rev-vdW-DF2//r2SCAN+rVV10 predicts that a full inhibitor layer of pinacolborane (bound by HBpin → BC6H12O2* + ½ H2) on bare W(110) (1.48 nm² cell, 2.7 molecules per nm²) (remark: r2SCAN+rVV10 missed its lab check on layers' densities and losses) has an average ΔE of reaction per molecule of -1.20 eV. transition-state theory on HSE06-D3(BJ)//r2SCAN+rVV10 gives the reaction C6H15OSi* + H2O → C6H16OSi + OH* at a full inhibitor layer of butyl(dimethylamino)dimethylsilane (bound by SiMe2(nBu)(NMe2) + H* → SiC6H15* + C2H7N; 2.5 per nm²) on amorphous HfO2 with 6.7 OH per 100 Å² of surface (1.19 nm² surface unit cell, gas-phase pressure of 10 Pa) (remark: r2SCAN+rVV10 missed its lab check on layers' densities and losses; crowded by its periodic images; one patch of a glass that a learned potential made; other bonds change too; the loss may only thin the layer) a log10 of the net rate per site in s⁻¹ at 150 °C, ignoring competing reactions of -1.9, a log10 of the net rate per site in s⁻¹ at 250 °C, ignoring competing reactions of 0.0, a log10 of the net rate per site in s⁻¹ at 350 °C, ignoring competing reactions of 1.2 and a log10 of the net rate per site in s⁻¹ at 450 °C, ignoring competing reactions of 2.1. rev-vdW-DF2//r2SCAN+rVV10 predicts that the reaction [C6H6N]* + Si2Cl6 → Cl* + [C6H6N]Si(SiCl3)Cl2 at a full inhibitor layer of aniline (bound by aniline → C6H6N* + ½ H2; 4.5 per nm²) on clean TiN(100) surface (cell footprint 1.78 nm²) (remark: not checked against measurements; a higher saddle may lie on the way; its electronic state is in doubt) has a surface reaction barrier starting from the adsorbed state of 2.72 eV. transition-state theory on rev-vdW-DF2//r2SCAN+rVV10 gives the reaction Ru(EtCp)2 → C14H17Ru* + H* (by C-H scission; Ru(EtCp)2 = bis(ethylcyclopentadienyl)ruthenium) at a full inhibitor layer of butanethiol (bound by BuSH → C4H9S* + ½ H2; 7.0 per nm²) on pristine Rh(111) (0.99 nm² surface unit cell, gas-phase pressure of 10 Pa) (remark: not checked against measurements; a surface atom is drawn up, over an unknown barrier; from a constrained structure, not a true saddle; its electronic state is in doubt; r2SCAN+rVV10's magnetism here may be an artefact; with estimated vibrations) a log10 of the rate constant from the adsorbed state in s⁻¹ at 250 °C of -36.4. transition-state theory on r2SCAN+rVV10 predicts that the reaction AlEt3 → C6H14Al* + H* (by C-H scission; AlEt3 = triethylaluminium) at a full inhibitor layer of aniline (bound by aniline → C6H6N* + ½ H2; 5.4 per nm²) on bare Cu(111) (1.48 nm² cell, gas at 10 Pa) (remark: not checked against measurements; from a constrained structure, not a true saddle; the final products' energy is unknown; with estimated vibrations) has a log10 of the net rate per site in s⁻¹ at 150 °C, ignoring competing reactions of -43.0, a log10 of the net rate per site in s⁻¹ at 250 °C, ignoring competing reactions of -35.0 and a log10 of the net rate per site in s⁻¹ at 350 °C, ignoring competing reactions of -29.5. transition-state theory on rev-vdW-DF2//r2SCAN+rVV10 predicts that the reaction Ru(chd)(CO)3 → Ru(chd)(CO)2* + CO* (Ru(chd)(CO)3 = tricarbonyl(1,3-cyclohexadiene)ruthenium) on bare Co(0001) (0.84 nm² cell, gas at 10 Pa) (remark: this method missed its lab check on sticking probabilities; a lower path may exist; a structure isn't fully relaxed) has a log10 of the rate constant from the adsorbed state in s⁻¹ at 250 °C of 11.8. ωB97M-V//r2SCAN+rVV10 gives the reaction O-[C3H9Si]* + Hf(NMe2)4 → O-Hf(NMe2)3* + [C3H9Si]NMe2 (Hf(NMe2)4 = tetrakis(dimethylamido)hafnium) at a full inhibitor layer of (dimethylamino)trimethylsilane (bound by SiMe3(NMe2) + H* → SiC3H9* + C2H7N; 2.5 per nm²), less one molecule per cell, on amorphous Si2N2O surface terminated with 1.7 NH2, 3.4 OH and 3.4 NH groups per nm² (cell footprint 1.18 nm²) (remark: not checked against measurements; from a constrained structure, not a true saddle; its edge-sharing tetrahedra may be unusually reactive; one patch of a glass that a learned potential made; the slab has a lower form) a ΔE‡ relative to the separated reactants of 1.44 eV and a surface reaction barrier starting from the adsorbed state of 2.38 eV. transition-state theory on ωB97M-V//r2SCAN+rVV10 predicts that the reaction [C2H3O2]* + HfCl4 → Cl* + [C2H3O2]HfCl3* at a full inhibitor layer of acetic acid (bound by AcOH + OH* → C2H3O2* + H2O; 4.5 per nm²), less one molecule per cell, on hydroxylated monoclinic ZrO2(-111), with 4.5 bridging OH per nm² (1.33 nm² cell, gas at 10 Pa) (remark: not checked against measurements; a higher saddle may lie on the way; an unconfirmed saddle; with estimated vibrations) has an Arrhenius activation energy of the reaction from the adsorbed state at 250 °C of 0.27 eV, a log10 of the rate constant from the adsorbed state in s⁻¹ at 250 °C of 10.5 and a log10 of the forward rate per site in s⁻¹ at 250 °C, ignoring the reverse reaction of 4.1. r2SCAN+rVV10 predicts that the reaction Ru(dmbd)(CO)2* + H2 → Ru(dmbd)(CO)(H2)* + CO on wurtzite CoO(0001) with 5.7 bridging OH per nm² (a model of cobalt's native oxide), carrying the product of Ru(dmbd)(CO)3 → Ru(dmbd)(CO)2* + CO (cell footprint 1.40 nm²) (remark: not checked against measurements; other bonds change too) has a ΔE_rxn (separated reactants → adsorbed products) of 0.68 eV, an energy of the separated products relative to the separated reactants of 1.40 eV and a ΔE_des (gaseous product) of 0.72 eV. ωB97M-V//r2SCAN+rVV10 gives the reaction [C8H11O2Si]* + Mo(CO)6 → [C8H11O2Si]Mo(CO)5* + CO at a full inhibitor layer of trimethoxy(phenyl)silane (bound by SiPh(OMe)3 + H* → SiC8H11O2* + CH4O; 1.8 per nm²) on amorphous Al2O3 with 7.2 OH per nm² (1.11 nm² cell) (remark: not checked against measurements; one patch of a glass that a learned potential made; the slab has a lower form) a ΔE‡ relative to the separated reactants of 0.55 eV, a surface reaction barrier starting from the adsorbed state of 1.27 eV, a ΔE_rxn (separated reactants → adsorbed products) of 0.01 eV and an energy of the separated products relative to the separated reactants of 0.10 eV. transition-state theory on optB88-vdW//r2SCAN+rVV10 predicts that H2 adsorbed on amorphous Si3N4 with 4.3 NH2 and 4.3 NH per nm², carrying the product of N-H* + MoO2(acac)2 → N-MoO2(acac)* + Hacac (2.33 nm² cell) (remark: not checked against measurements; one patch of a glass that a learned potential made; the precursor's own reaction is doubtful; the reference surface relaxed to a lower form; the slab has a lower form) has a 150 °C rate constant for desorption as the intact molecule, as log10(k/s⁻¹) of 12.5, a 250 °C rate constant for desorption as the intact molecule, as log10(k/s⁻¹) of 12.5, a 350 °C rate constant for desorption as the intact molecule, as log10(k/s⁻¹) of 12.5 and a 450 °C rate constant for desorption as the intact molecule, as log10(k/s⁻¹) of 12.4. transition-state theory on rev-vdW-DF2//r2SCAN+rVV10 predicts that the reaction Ru(tmm)(CO)3 → Ru(tmm)(CO)2* + CO* (Ru(tmm)(CO)3 = tricarbonyl(trimethylenemethane)ruthenium) at a full inhibitor layer of (dimethylamino)dimethyl(octyl)silane (bound by SiMe2(nOct)(NMe2) → SiC12H28N* + ½ H2; 1.9 per nm²) on bare Ru(0001) (1.57 nm² cell, gas at 10 Pa) (remark: not checked against measurements; from a constrained structure, not a true saddle; the rate leaves out the wait in a deeper state, so may be far too fast; the top may be a constrained point on the way into the layer; with estimated vibrations) has a log10 of the net rate per site in s⁻¹ at 150 °C, ignoring competing reactions of 0.0, a log10 of the net rate per site in s⁻¹ at 250 °C, ignoring competing reactions of -0.3 and a log10 of the net rate per site in s⁻¹ at 350 °C, ignoring competing reactions of -0.5. optB88-vdW//r2SCAN+rVV10 predicts that the reaction RuCpEt(CO)2 → RuC9H10O2* (in which its C bonds to the surface's N; RuCpEt(CO)2 = dicarbonyl(cyclopentadienyl)(ethyl)ruthenium) on bare cubic TaN(100), distorted (1.54 nm² cell) (remark: r2SCAN+rVV10 missed its lab check on barriers; a structure isn't fully relaxed; its electronic state is in doubt; the ideal slab's distortion is peculiar to this cell) has a surface reaction barrier starting from the adsorbed state of 0.97 eV and a ΔE‡ relative to the separated reactants of -1.68 eV. transition-state theory on rev-vdW-DF2//r2SCAN+rVV10 predicts that the reaction [C4H9S]* + MoCl5 → Cl* + [C4H9S]MoCl4 at a full inhibitor layer of butanethiol (bound by BuSH → C4H9S* + ½ H2; 5.0 per nm²) on Mo(110)-(2×1)-O (0.5 ML, threefold hollow sites) (1.82 nm² surface unit cell, gas-phase pressure of 10 Pa) (remark: not checked against measurements; each molecule is taken to wait as the bound ion; the separated products may be too high; with estimated vibrations) has an Arrhenius-form activation energy for release of the gaseous product from the surface at 400 °C of 1.12 eV and a lg(k_des/s⁻¹) for gaseous product desorption, T = 400 °C of 11.2. transition-state theory on r2SCAN+rVV10 gives the reaction [C8H17O3P]H* + MoCl5 → [C8H17O3P]MoCl4* + HCl at a full inhibitor layer of octylphosphonic acid (bound by OctPO3H2 + OH* → PC8H18O3* + H2O; 4.1 per nm²) on amorphous SiO2 with 4.1 OH per 100 Å² of surface (1.45 nm² surface unit cell, gas-phase pressure of 10 Pa) (remark: not checked against measurements; a higher saddle may lie on the way; no saddle was found; one patch of a glass that a learned potential made; the products lie above the transition state; the slab has a lower form; with estimated vibrations) a log10 of the net rate per site in s⁻¹ at 250 °C, ignoring competing reactions of -9.2, a log10 of the net rate per site in s⁻¹ at 400 °C, ignoring competing reactions of -7.2 and a log10 of the net rate per site in s⁻¹ at 550 °C, ignoring competing reactions of -5.9. transition-state theory on r2SCAN+rVV10 predicts that bis(ethylcyclopentadienyl)ruthenium adsorbed on a full inhibitor layer of pyridine (bound by pyridine → pyridine*; 1.9 per nm²), less one molecule per cell, on disordered RuO2/Ru(0001) with 3.8 OH nm⁻², a stand-in for ruthenium's native oxide (cell footprint 1.57 nm²) (remark: not checked against measurements; one patch of a glass that a learned potential made; with estimated vibrations) has an Arrhenius parameter E_a of molecular desorption at 250 °C of 1.31 eV, a log₁₀ of the Arrhenius prefactor for desorption of the intact molecule, in s⁻¹, at 250 °C of 18.2, a 150 °C rate constant for desorption as the intact molecule, as log10(k/s⁻¹) of 2.6, a 250 °C rate constant for desorption as the intact molecule, as log10(k/s⁻¹) of 5.6 and a 350 °C rate constant for desorption as the intact molecule, as log10(k/s⁻¹) of 7.6. rev-vdW-DF2//r2SCAN+rVV10 predicts that the reaction MoCl5 → MoCl4* + Cl* on uncovered t-W2N(001), β-Mo2N prototype (cell footprint 1.46 nm²) (remark: not checked against measurements; its electronic state is in doubt; the slab has a lower form) has a ΔE, separated reactants → adsorbed products, annealed surface of -6.97 eV. rev-vdW-DF2//r2SCAN+rVV10 gives the reaction Si-H* + MoF6 → Si-MoF5* + HF on H-terminated Si0.5Ge0.5(100)-(2×1) (one H per dimer atom) (cell footprint 1.22 nm²) (remark: r2SCAN+rVV10 missed its lab check on barriers; a higher saddle may lie on the way; a structure isn't fully relaxed; one random arrangement of the alloy) a ΔE‡ relative to the separated reactants of 0.69 eV. r2SCAN+rVV10 predicts that the reaction O-H* + HfCl4 → O-HfCl3* + HCl at a full inhibitor layer of (dimethylamino)trimethylsilane (bound by SiMe3(NMe2) + H* → SiC3H9* + C2H7N; 3.4 per nm²), less one molecule per cell, on Si(100)-(2×1), with one OH and one H on each dimer, and every OH on the same side of the row (1.18 nm² cell) (remark: not checked against measurements) has an energy of the separated products relative to the separated reactants of -0.41 eV. transition-state theory on r2SCAN+rVV10 predicts that the reaction Ru(cymene)(chd) → C16H21Ru* + H* (by C-H scission; Ru(cymene)(chd) = (1,3-cyclohexadiene)(p-cymene)ruthenium) on bare Pt(111) (1.07 nm² cell, gas at 10 Pa) (remark: this method missed its lab check on sticking probabilities; a higher saddle may lie on the way; crowded by its periodic images; its electronic state is in doubt) has a log10(k_rev/s⁻¹) at 250 °C of 7.7 and a log10 γ (γ = reaction probability per collision) at 250 °C of 0.0. transition-state theory on rev-vdW-DF2//r2SCAN+rVV10 (no better than guessing on published processes) gives the initial uptake of trichloro(cyclopentadienyl)hafnium with no inhibitor on bare Co(0001) vs. a-SiO2 (4.1 OH/nm²) (p_precursor = 10 Pa) (remark: this method missed its lab check on sticking probabilities; first steps on ideal surfaces, not a film's selectivity; one patch of a glass that a learned potential made; the slab has a lower form; this approach missed its lab check on selectivity; uptake on Co(0001) may be too high; uptake on SiO2 may be too low) a log10[uptake rate on Co(0001) / uptake rate on SiO2] at 150 °C of 2.3 and a log10[uptake rate on Co(0001) / uptake rate on SiO2] at 250 °C of 3.0.